Simulation summary

Crystal; Space group; System; observed; Method; Result
Sc3N2S; Immm, no. 71; -; -; TPSS; N(E) within ~0.2 eV of EF 0.229 states/eV per atom
Ta4AlW5; P4/mmm, no. 123; -; -; optB88-vdW; N(E) within ~0.2 eV of EF 0.717 states/eV per atom
YIr2Zn; R3m; -; -; HSE06; "N(E) within ~0.2 eV of EF 0.381 states/eV per atom; Fermi-surface average of vF 5.733 10⁵ m/s"
L10 AuCu; P4/mmm; +2% uniaxial strain along [100]; -; r²SCAN+SOC; "N(E) within ~0.2 eV of EF 0.280 states/eV per atom; Fermi-surface average of vF 9.816 10⁵ m/s; σ (uniaxial, tension positive) 0.309 GPa"
TaVPd2; P4mm, no. 99; -; -; r²SCAN; "N(E) within ~0.2 eV of EF 0.831 states/eV per atom; Fermi-surface average of vF 3.006 10⁵ m/s"
MgNb2Ni3; P4/mmm; -; -; PBEsol; "N(E) within ~0.2 eV of EF 0.697 states/eV per atom; G_Hill 60.58 GPa; Hill Young's modulus EH 161.0 GPa; elastic modulus C11 237.7 GPa; elastic modulus C12 112.6 GPa; elastic modulus C13 121.3 GPa"
Fe3Al; Fm-3m, no. 225; -; ordered moment 1.46 μB (for Fe, Fe II site, average); PBEsol; "N(E) within ~0.2 eV of EF 0.896 states/eV per atom; Fermi-surface average of vF 2.370 10⁵ m/s; spin polarization ratio near the Fermi energy -31.17 %; maximum site-projected spin moment 2.346 Bohr magnetons"
α-Sn; Fd-3m, no. 227; (001) in-plane biaxial strain of +1.5%; -; PBEsol; "N(E) within ~0.2 eV of EF 0.083 states/eV per atom; E(ε) − E(0) 2.714 meV/atom; average of the two in-plane principal stresses (tension taken as positive) 0.830 GPa"
VIrPd; P63/mmc; on the lattice of VIrCo; -; HSE06; N(E) within ~0.2 eV of EF 0.423 states/eV per atom
CuLi; Pm-3m, no. 221; -; -; MS2; N(E) within ~0.2 eV of EF 0.301 states/eV per atom
2H-TaS2; P6_3/mmc, no. 194; under uniaxial strain of +1.5% in the [11-20] direction; -; BEEF-vdW; "N(E) within ~0.2 eV of EF 0.821 states/eV per atom; E(ε) − E(0) 2.154 meV/atom; σ (uniaxial, tension positive) 2.237 GPa"
Hf3VC4; Pmmm, no. 47; -; -; r²SCAN-L; N(E) within ~0.2 eV of EF 0.313 states/eV per atom